compound; space group; theory; magnetic moment [μB/atom]
GdNi2Ge2; I4/mmm; PBE; 1.4